{"compound": "reaction cyclo[C(CH3)CH2CH2CHCH]* → MeCpH* + H* on Pt(111)", "system": "MeCpH: 1-methylcyclopentadiene", "method": "harmonic transition-state theory on r2SCAN+rVV10//rev-vdW-DF2", "remark": "the same calculation in rev-vdW-DF2 missed its lab check on barriers", "log10 of the forward rate constant in s⁻¹ at 200 °C": 7.3, "log10 of the forward rate constant in s⁻¹ at 300 °C": 8.3, "log10 of the forward rate constant in s⁻¹ at 400 °C": 9.0, "log10 of the reverse rate constant in s⁻¹ at 300 °C, per site at unit coverages": 3.6}